First-principles data

According to r²SCAN on r²SCAN+rVV10 geometries, a surface Ni atom (bonded to 4 Si, and to W of the adsorbate; 0.1 Å above the adsorbate-free surface's top heavy atom) beside intact adsorbed W(NtBu)2(NMe2)2 on bare, unpassivated NiSi(010) (space group No. 62, Pnma setting, b shortest) (coverage 0.44 per nm²) (remark: the thin slab distorts; the surface is metastable, as it has a lower form; partly dissociated, with a bond stretched by over 18%) has a Bader atomic charge q(Ni) in the electronic ground state of -0.66 e and a Bader charge on Ni in the core-hole state, including the charge of the hole of -0.29 e.